DFT results

Formula, Method, E − E_start [eV]
"Si: the Si(001) surface with 1 As, 2 P and 2 H added, structure 1d0265", PBEsol, -1.86